- gaseous Ru(CO)(PH3), name: carbonyl(phosphine)ruthenium: ωB97M-V//ωB97X-D3(BJ) (remark: not checked against measurements; unsure, as CCSD(T) disagrees) vertical photodetachment energy of the anion 1.09 eV
- gaseous NiH2, name: nickel dihydride: r²SCAN-D4//ωB97X-D3(BJ) (remark: not checked against measurements) vertical photodetachment energy of the anion 1.80 eV
- gaseous CrO2, name: chromium dioxide: CCSD(T)//ωB97X-D3(BJ) (remark: not checked against measurements; spin-contaminated) vertical photodetachment energy of the anion 2.49 eV
- gaseous MnMe, name: methylmanganese: ωB97M-V//ωB97X-D3(BJ) (remark: not checked against measurements) vertical photodetachment energy of the anion 0.97 eV
- gaseous nBu, name: butyl radical: PBE0-D3(BJ)//ωB97X-D3(BJ) (remark: not checked against measurements; the ion is at best metastable) vertical photodetachment energy of the anion 0.28 eV
- gaseous Fe(allyl)2, name: bis(allyl)iron: B2GP-PLYP-D3(BJ)//ωB97X-D3(BJ) (remark: not checked against measurements; a ground state's spin is unsure; an electronic state is unsure) vertical photodetachment energy of the anion 1.53 eV
- gaseous Pt(MeCp)Me, name: methyl(methylcyclopentadienyl)platinum: B2GP-PLYP-D3(BJ)//ωB97X-D3(BJ) (remark: not checked against measurements; lacks the spin-orbit correction) VDE of the anion after isomerisation 2.42 eV
- gaseous CHCl3, name: trichloromethane: ωB97M-V//ωB97X-D3(BJ) (remark: not checked against measurements; spin-contaminated) E(neutral) − E(anion) at the optimised anion geometry (weakly bound fragments) 4.08 eV
- gaseous FeCpH(CO)2, name: dicarbonyl(cyclopentadienyl)hydridoiron: B2GP-PLYP-D3(BJ)//ωB97X-D3(BJ) (remark: not checked against measurements; spin-contaminated) vertical photodetachment energy of the anion 0.48 eV
- gaseous ZrClI, name: chloroiodozirconium: ωB97M-V//ωB97X-D3(BJ) (remark: not checked against measurements; a ground state's spin is unsure; probably a little low, as the bonds to iodine come out too short) vertical photodetachment energy of the anion 1.67 eV
- gaseous TiH2, name: titanium dihydride: CCSD(T)//ωB97X-D3(BJ) (remark: not checked against measurements; a ground state's spin is unsure; not a one-electron transition, so may not be a spectrum's first strong band) vertical photodetachment energy of the anion 0.70 eV
- gaseous BH3(thf), name: trihydrido(tetrahydrofuran)boron: CCSD(T)//ωB97X-D3(BJ) (remark: not checked against measurements; the ion is at best metastable) E(neutral) − E(anion) at the optimised anion geometry (weakly bound fragments) 0.28 eV
- gaseous Zr(NH2), name: amidozirconium: PBE0-D3(BJ)//ωB97X-D3(BJ) (remark: not checked against measurements; an electronic state is unsure; not a one-electron transition, so may not be a spectrum's first strong band) vertical photodetachment energy of the anion 0.63 eV
- gaseous GaMe3(AsH3), name: (arsine)trimethylgallium: CCSD(T)//ωB97X-D3(BJ) (remark: not checked against measurements; the ion is at best metastable) vertical photodetachment energy of the anion 1.39 eV
- gaseous CoO2, name: cobalt dioxide: CCSD(T)//ωB97X-D3(BJ) (remark: not checked against measurements; lacks the spin-orbit correction) vertical photodetachment energy of the anion 3.54 eV
- gaseous AgCl(PMe3), name: chloro(trimethylphosphine)silver: ωB97M-V//ωB97X-D3(BJ) (remark: not checked against measurements; the ion is at best metastable) vertical photodetachment energy of the anion 0.74 eV
- gaseous GaH3(NHMe2), name: (dimethylamine)trihydridogallium: r²SCAN-D4//ωB97X-D3(BJ) (remark: not checked against measurements; the ion is at best metastable) E(neutral) − E(anion) at the optimised anion geometry (weakly bound fragments) 1.33 eV
- gaseous C2F5CH=CH2, name: 3,3,4,4,4-pentafluoro-1-butene: r²SCAN-D4//ωB97X-D3(BJ) (remark: not checked against measurements; the ion is at best metastable) VDE (pronounced bond lengthening in the anion) 2.09 eV
- gaseous Ir(OMe)2, name: dimethoxoiridium: PBE0-D3(BJ)//ωB97X-D3(BJ) (remark: not checked against measurements) vertical photodetachment energy of the anion 1.97 eV
- gaseous CoCp(N2), name: (cyclopentadienyl)(dinitrogen)cobalt: r²SCAN-D4//ωB97X-D3(BJ) (remark: not checked against measurements; not a one-electron transition, so may not be a spectrum's first strong band) vertical photodetachment energy of the anion 1.03 eV
- gaseous IrF, name: iridium monofluoride: B2GP-PLYP-D3(BJ)//ωB97X-D3(BJ) (remark: not checked against measurements; includes a large, rough spin-orbit shift; spin-contaminated) vertical photodetachment energy of the anion 2.04 eV
- gaseous Fe(PF3), name: (trifluorophosphine)iron: PBE0-D3(BJ)//ωB97X-D3(BJ) (remark: not checked against measurements) vertical photodetachment energy of the anion 1.12 eV
- gaseous AlCl3(thf), name: trichloro(tetrahydrofuran)aluminium: B2GP-PLYP-D3(BJ)//ωB97X-D3(BJ) (remark: not checked against measurements; the ion is at best metastable) E(neutral) − E(anion) at the optimised anion geometry (weakly bound fragments) 2.83 eV
- gaseous Re(OH)2, name: dihydroxorhenium: r²SCAN-D4//ωB97X-D3(BJ) (remark: not checked against measurements) vertical photodetachment energy of the anion 1.35 eV